{"compound": "monoclinic YScSi2O7", "space_group": "C2", "system": "neutral oxygen monovacancy (V(O)) (site 2 of 4), pure-element reservoirs, 33-atom supercell", "method": "WC", "remark": "doubtful: it includes the strain energy of another functional's geometry", "E_f [eV]": 6.16}
{"compound": "monoclinic Ge2SeTe", "space_group": "P2_1/m", "system": "free-standing 2D crystal, 1 layer thick", "method": "PBE0@PBE", "E_vac − E_VBM [eV]": 4.71}
{"compound": "trigonal indium aluminum phosphide (InAl2P3)", "space_group": "P3m1", "system": "(11-20) face, slab thickness = 7.9 Å", "method": "PBEsol", "surface energy per unit area [J/m²]": 0.83}
{"compound": "ScAlO3", "space_group": "R3c", "system": "(11-20) surface, 5.1 Å film", "method": "rigid-ion Morse (force field)", "surface energy per unit area [J/m²]": 2.04}
{"compound": "B2 AlRh", "space_group": "Pm-3m", "system": "zinc atom occupying an aluminum lattice site (Zn(Al)), 1 out of 16", "method": "PBE", "remark": "doubtful", "average DOS within approximately ±0.4 eV of the Fermi level [states/eV per atom]": 0.258}
{"compound": "monoclinic scandium indium nitride (Sc4InN5)", "space_group": "C2/m", "system": "(1 0 0) face, slab thickness = 13.8 Å", "method": "LDA", "workfunction [eV]": 3.78}
{"compound": "monoclinic hafnium platinum sulfide (HfPtS4)", "space_group": "P2/m", "system": "free-standing 2D crystal, N = 2 layers", "method": "HSE06@PBE", "remark": "doubtful: the cells may differ in a second way, such as a distortion that only some of them made, so their differences needn't come from the stated change", "calculated smallest direct gap [eV]": 2.101}
{"compound": "monoclinic SnSi2O6", "space_group": "C2", "method": "SevenNet-l3i5 (machine-learned potential)", "average volume per atom [Å³/atom]": 14.8}
{"compound": "trigonal TiSSe", "space_group": "P3m1", "system": "free-standing 2D crystal, 1 layer thick", "method": "PBE+D3(BJ)", "average nearest-neighbor distance [angstrom]": 2.454, "vertical distance between the top and bottom atoms [angstrom]": 2.992, "length of lattice vector a [angstrom]": 3.426}
{"compound": "indium aluminum nitride (InAlN2)", "system": "(11-20)-oriented film, ≈8-Å-thick layer, indices in the ordered crystal's lattice basis", "method": "PBEsol", "E_vac − E_VBM [eV]": 5.35}
{"compound": "trigonal HfSeTe", "space_group": "P3m1", "method": "rev-vdW-DF2", "average volume per atom [Å³/atom]": 28.1}
{"compound": "Pt5NiSi3", "space_group": "Amm2", "method": "PET-OMat-S (machine-learned potential)", "enthalpy of formation [eV per atom]": -0.60}
{"compound": "matlockite (PbFCl)", "space_group": "P4/nmm", "system": "neutral F vacancy, 24-atom cell, from the pure elements", "method": "PBE", "E_f [eV]": 4.83}
{"compound": "Tl4Ga4Se2TeS5", "space_group": "Pm", "method": "PBEsol", "remark": "doubtful: the cell and its end members may not have kept one structure", "ΔH_mix relative to Tl2Ga2SeTe3 (Pma2) and Tl2Ga2SeS3 (Pma2) [meV per atom]": 8.964}
{"compound": "zirconium tin platinum selenide (Zr2SnPtSe8)", "system": "free-standing 2D crystal", "method": "LDA", "electron affinity (EA) [eV]": 5.33}
{"compound": "trigonal barium phosphide (Ba3P)", "space_group": "P-31m", "system": "lanthanum atom occupying a barium lattice site (La(Ba)), 1 out of 18", "method": "BLYP", "average DOS within approximately ±0.4 eV of the Fermi level [states/eV per atom]": 0.885}
{"compound": "Ti2VN3", "space_group": "I4/mmm", "system": "Fe substituting for V, 1 in 5", "method": "BLYP", "average DOS within approximately ±0.4 eV of the Fermi level [states/eV per atom]": 0.522, "spin polarization around the Fermi energy [%]": 1.01, "total spin moment ms of the cell [Bohr magnetons]": 5.954, "maximum spin magnetic moment on a single atom [Bohr magnetons]": 2.917}
{"compound": "calcite-type InBO3", "space_group": "R-3c", "system": "neutral In vacancy, 40-atom cell", "method": "r2SCAN", "avg. 1NN radial relaxation around the defect (+ outward, − inward) [angstrom]": 0.113, "maximum atomic displacement in the host lattice [angstrom]": 0.125}
{"compound": "orthorhombic SiC", "space_group": "Imm2", "system": "neutral carbon antisite on the silicon site (C(Si)), biaxially strained by +2.25% in the (110) plane, supercell of 32 atoms, silicon-rich", "method": "PET-OMat-S (machine-learned potential)", "E_f [eV]": 4.39}
{"compound": "Pb2SSe", "space_group": "R-3m", "system": "(11-20) surface, 4.3 Å film", "method": "LDA", "remark": "doubtful: it includes the strain energy of another functional's geometry", "surface energy per unit area [J/m²]": 0.35}
{"compound": "WMo", "space_group": "Cmmm", "system": "(010) surface, 6.7 Å film", "method": "MACE-MPA-0 (machine-learned potential)", "surface energy per unit area [J/m²]": 3.04}
{"compound": "cubic perovskite RbZnF3", "system": "cadmium atom occupying a zinc lattice site (Cd(Zn)), 1 out of 8", "method": "PW91", "ΔE_sub [eV]": 0.77}
{"compound": "Sn3S2Se3Te", "system": "free-standing 2D crystal", "method": "PBE", "remark": "doubtful: the gap is so narrow that the bands may be crossed or inverted", "calculated energy band gap [eV]": 0.10}
{"compound": "monoclinic HfO2", "space_group": "P21/c", "system": "(010) surface, 7.8 Å film", "method": "revPBE", "remark": "doubtful: it includes the strain energy of another functional's geometry", "surface energy per unit area [J/m²]": 2.33}